DFT results

According to r²SCAN, the (001) surface of Ta3Pd2 (I4/mmm) (ending in Pd over Ta) has a specific surface energy of 1.83 J/m^2. According to r²SCAN, the AlHfPt (10-10) surface (P-62m) (top layer Hf, then Pt) has a specific surface energy of 2.17 J/m^2. According to r²SCAN, the H4Na2O4Zn (001) surface (P21/c) (top layer H (out of OH), then O, H, Na, O (out of OH) and Zn) has a specific surface energy of 0.39 J/m^2. At the r2SCAN+U level, the Ca2CrO7V (010) surface (Cm) (top layer Ca, then 2 O) shows a specific surface energy of 0.73 J/m^2. According to r²SCAN, the (110) surface of LiGaO2 (Pna21) (ending in LiO over Li) has a specific surface energy of 1.69 J/m^2. At the r²SCAN level, the K2Be(SeO4)2·2H2O (100) surface (P21/c) (top layer O, then O and H) shows a specific surface energy of 0.27 J/m^2. According to r²SCAN, the (010) surface of Ca5Ga2N4 (Cmce) (ending in half a plane of Ca over N and Ga) has a specific surface energy of 1.25 J/m^2. At the r²SCAN level, the OTi (10-10) surface (P-62m) (top layer O, then Ti) shows a specific surface energy of 2.21 J/m^2.